| Formula | System | Theory | Remark | Result |
|---|---|---|---|---|
| freestanding (111)-oriented Hf₀.₅Zr₀.₅O₂ thin film 2 cation layers thick, cut from the ferroelectric orthorhombic Pca2_1 phase | polar axis: c, ordering: alternate Hf and Zr planes, cell area: 45 Å², adsorbed per face: 4 H₂O/cell, positive-to-negative face transfer: 1 H⁺/cell | one-shot HSE06 on r²SCAN+rVV10 orbitals and geometries | not checked against measurements; some molecules are loosely bound and turn easily; sensitive to the arrangement of H; the k-mesh can miss a band edge | ionisation energy EI on the P+ side 7.00 eV; E_vac − E_VBM at the negative polar surface 5.98 eV |
| vacuum-separated HfO₂ (110) slab containing 8 cation layers and constructed from the monoclinic structure (space group P21/c) | with 1 × (2 N in place of 3 O) per side per cell, in-plane cell area 38 Å² | r²SCAN+rVV10 | not checked against measurements; the k-mesh can miss a band edge | VBM depth below the mean vacuum level of the two faces 5.59 eV; depth of the conduction band minimum below the vacuum level, averaged over both faces 1.84 eV; theoretical band-gap energy (counting any surface states) 3.75 eV |